Calculated properties

With DFT (PBE), we obtain for NbVO5 [Cm] a reciprocal of the direction-averaged inverse hole effective mass of 2.039 m₀.
With PBE+D3(BJ), we obtain for a sheet of CaI2 a reciprocal of the direction-averaged inverse hole effective mass of 0.599 m₀.
With DFT-LDA, we obtain for Mo4S3Se2Te3 [Pm] (under biaxial strain of +2% in the (001) plane) a reciprocal of the direction-averaged inverse hole effective mass of 0.970 m₀.
Calculations on zinc-blende titanium(IV) carbide [F-43m] with WC yield a reciprocal of the direction-averaged inverse hole effective mass of 0.823 m₀.